According to DFT-HSE06, orthorhombic Cu$_{6}$SnWSe$_{4}$S$_{4}$ (space group Imm2, #44) ((010) plane strained biaxially by +2.4%, remaining dimensions unchanged) has a mean distance to the nearest neighbour of 2.362 Å, a shortest distance from W to its first shell of neighbours of 2.240 Å and a longest distance from W to its first shell of neighbours of 2.897 Å.
According to DFT-PBEsol, tetragonal LaSc$_{4}$ (space group I4/mmm, #139) (uniaxial [001] strain of +2.4%, laterally clamped) has a mean distance to the nearest neighbour of 3.259 Å, a shortest distance from Sc to its first shell of neighbours of 3.248 Å and a longest distance from Sc to its first shell of neighbours of 3.517 Å.
At the DFT-r2SCAN level, TiMoGe2Si2 (space group Amm2) (+2% uniaxial strain along [001], other dimensions held) shows a mean distance to the nearest neighbour of 2.674 Å, a shortest distance from Si to its first shell of neighbours of 2.669 Å and a longest distance from Si to its first shell of neighbours of 2.769 Å.
At the DFT-r2SCAN level, tetragonal trilithium tantalate (space group I-42m, #121) (fixed Li$_{3}$VO$_{4}$ cell) shows a mean distance to the nearest neighbour of 1.872 Å and a mean distance from the Ta site to its 4 nearest neighbours of 1.847 Å.
According to DFT-PBEsol, NbZr2C (space group Cmcm) (+3% biaxial strain in the (010) plane, other dimensions held) has a mean distance to the nearest neighbour of 2.376 Å, a shortest distance from C to its first shell of neighbours of 2.214 Å and a longest distance from C to its first shell of neighbours of 2.668 Å.
At the r²SCAN+D3(BJ) level, tetragonal Bi$_{3}$S$_{3}$O$_{2}$ (space group I4/mmm, #139) ((001) plane strained biaxially by +2.4%, remaining dimensions unchanged) shows a mean distance to the nearest neighbour of 2.424 Å, a shortest distance from Bi to its first shell of neighbours of 2.361 Å and a longest distance from Bi to its first shell of neighbours of 2.868 Å.
At the DFT-r2SCAN level, cubic ZrAuCu$_{4}$ (space group F-43m, #216) ((111) plane strained biaxially by +1.6%, remaining dimensions unchanged) shows a mean distance to the nearest neighbour of 2.594 Å, a shortest distance from Cu to its first shell of neighbours of 2.453 Å and a longest distance from Cu to its first shell of neighbours of 2.493 Å.
According to r²SCAN+D3(BJ), 2H-niobium(IV) sulfide ((0001) plane strained biaxially by +2.4%, remaining dimensions unchanged) has a mean distance to the nearest neighbour of 2.494 Å, a shortest distance from Nb to its first shell of neighbours of 2.494 Å and a longest distance from Nb to its first shell of neighbours of 2.494 Å.
At the DFT-HSE06 level, orthorhombic RbCN (space group Pmmn, #59) (fixed KCN cell) shows a mean distance to the nearest neighbour of 1.743 Å and a mean distance from the Rb site to its 8 nearest neighbours of 3.056 Å.
According to DFT-r2SCAN, zincblende gallium mononitride (space group F-43m, #216) (+4.5% [110]/[001] shear strain) has a mean distance to the nearest neighbour of 1.931 Å, a shortest distance from Ga to its first shell of neighbours of 1.931 Å and a longest distance from Ga to its first shell of neighbours of 1.966 Å.
At the DFT-HSE06 level, tetragonal RbClF (space group I4/mmm, #139) (fixed KClF cell) shows a mean distance to the nearest neighbour of 2.395 Å and a mean distance from the Rb site to its 5 nearest neighbours of 2.719 Å.
At the DFT-r2SCAN level, tetragonal CaIrSn (space group P4/nmm, #129) ((001) plane strained biaxially by +3%, remaining dimensions unchanged) shows a mean distance to the nearest neighbour of 2.851 Å, a shortest distance from Ir to its first shell of neighbours of 2.721 Å and a longest distance from Ir to its first shell of neighbours of 2.721 Å.
At the DFT-r2SCAN level, tetragonal zinc tin antimonide (space group I-42d, #122) ((110) plane strained biaxially by +1.5%, remaining dimensions unchanged) shows a mean distance to the nearest neighbour of 2.715 Å, a shortest distance from Sn to its first shell of neighbours of 2.854 Å and a longest distance from Sn to its first shell of neighbours of 2.864 Å.
According to r²SCAN+D3(BJ), triclinic Sb$_{3}$AsO$_{4}$F$_{4}$ (space group P1, #1) (remark: doubtful: two programs disagree under rVV10) has a mean distance to the nearest neighbour of 1.905 Å, a lattice constant c of 6.546 Å and a mean distance from the Sb site to its 3 nearest neighbours of 1.977 Å.
At the DFT-r2SCAN level, cubic TiPtSi (space group F-43m, #216) ((001) plane strained biaxially by +1%, remaining dimensions unchanged) shows a mean distance to the nearest neighbour of 2.559 Å, a shortest distance from Pt to its first shell of neighbours of 2.559 Å and a longest distance from Pt to its first shell of neighbours of 2.559 Å.
At the DFT-HSE06 level, InPO4 (space group Cmmm) (+1.8% shear strain between [010] and [100]) shows a mean distance to the nearest neighbour of 1.762 Å, a shortest distance from P to its first shell of neighbours of 1.624 Å and a longest distance from P to its first shell of neighbours of 1.816 Å.
At the DFT-r2SCAN level, rhombohedral PdNiO$_{2}$ (space group R-3m, #166) ((0001) plane strained biaxially by +1%, remaining dimensions unchanged) shows a mean distance to the nearest neighbour of 1.951 Å, a shortest distance from Ni to its first shell of neighbours of 1.932 Å and a longest distance from Ni to its first shell of neighbours of 1.932 Å.
At the DFT-r2SCAN level, orthorhombic PtSi$_{2}$ (space group Cmce, #64) (fixed NiSi$_{2}$ cell) shows a mean distance to the nearest neighbour of 2.279 Å and a mean distance from the Pt site to its 9 nearest neighbours of 2.401 Å.
At the DFT-PBEsol level, orthorhombic HfNb$_{5}$ (space group Cmmm, #65) (fixed TaNb$_{5}$ cell) shows a mean distance to the nearest neighbour of 2.804 Å and a mean distance from the Hf site to its 8 nearest neighbours of 2.868 Å.
According to DFT-r2SCAN, tetragonal La$_{5}$Te (space group P4/mmm, #123) (fixed Y$_{5}$Te cell) has a mean distance to the nearest neighbour of 3.392 Å and a mean distance from the La site to its first shell of neighbours of 3.615 Å.
According to DFT-HSE06, monoclinic Cu$_{2}$CdSiS$_{4}$ (space group Pc, #7) (fixed Cu$_{2}$ZnSiS$_{4}$ cell) has a mean distance to the nearest neighbour of 2.198 Å and a mean distance from the Cd site to its 4 nearest neighbours of 2.482 Å.
At the DFT-r2SCAN level, tetragonal Pd$_{2}$InSn (space group P4/mmm, #123) (fixed Pd$_{2}$InAl cell) shows a mean distance to the nearest neighbour of 2.742 Å and a mean distance from the Sn site to its 8 nearest neighbours of 2.752 Å.
According to DFT-PBEsol, orthorhombic La$_{2}$CuSi (space group Pmm2, #25) (fixed La$_{2}$CuAl cell) has a mean distance to the nearest neighbour of 2.978 Å and a mean distance from the Si site to its 12 nearest neighbours of 3.212 Å.
According to DFT-r2SCAN, trigonal InGa$_{3}$P$_{2}$Sb$_{2}$ (space group P3m1, #156) ((0001) plane strained biaxially by +3%, remaining dimensions unchanged) has a mean distance to the nearest neighbour of 2.557 Å, a shortest distance from In to its first shell of neighbours of 2.595 Å and a longest distance from In to its first shell of neighbours of 2.617 Å.
At the DFT-HSE06 level, cubic barium silicide (uniaxial [001] strain of +1.5%, laterally clamped) shows a mean distance to the nearest neighbour of 2.763 Å, a shortest distance from Ba to its first shell of neighbours of 3.382 Å and a longest distance from Ba to its first shell of neighbours of 3.429 Å.
According to DFT-r2SCAN, tetragonal Rh$_{3}$Cu$_{2}$In (space group P4/mmm, #123) (fixed Rh$_{3}$Zn$_{2}$In cell) has a mean distance to the nearest neighbour of 2.621 Å and a mean distance from the Cu site to its 14 nearest neighbours of 2.786 Å.
According to DFT-HSE06, cubic NaKInGaF$_{6}$ (space group F-43m, #216) (+3% [001]/[110] shear strain) has a mean distance to the nearest neighbour of 2.142 Å, a shortest distance from Ga to its first shell of neighbours of 1.902 Å and a longest distance from Ga to its first shell of neighbours of 1.907 Å.
At the DFT-r2SCAN level, monoclinic Ti$_{2}$Ni$_{3}$ (space group C2/m, #12) (fixed Ti$_{2}$Au$_{3}$ cell) shows a mean distance to the nearest neighbour of 2.469 Å and a mean distance from the Ni site to its 12 nearest neighbours of 2.949 Å.
According to DFT-r2SCAN, monoclinic Zn$_{3}$Sn$_{2}$SiP$_{6}$ (space group C2, #5) (fixed Zn$_{3}$SiGe$_{2}$P$_{6}$ cell) has a mean distance to the nearest neighbour of 2.283 Å and a mean distance from the Sn site to its 4 nearest neighbours of 2.459 Å.
According to DFT-r2SCAN, tetragonal LaNi$_{3}$Si (space group P4mm, #99) (fixed LaPd$_{3}$Si cell) has a mean distance to the nearest neighbour of 2.569 Å and a mean distance from the Ni site to its first shell of neighbours of 2.415 Å.
At the DFT-r2SCAN level, rhombohedral lead(II) zirconate (space group R-3, #148) (fixed CaZrO$_{3}$ cell) shows a mean distance to the nearest neighbour of 2.094 Å and a mean distance from the Pb site to its 6 nearest neighbours of 2.486 Å.
According to DFT-r2SCAN, zincblende Si$_{0.5}$Ge$_{0.5}$ (+1.2% [001]/[110] shear strain) has a mean distance to the nearest neighbour of 2.394 Å, a shortest distance from Si to its first shell of neighbours of 2.394 Å and a longest distance from Si to its first shell of neighbours of 2.407 Å.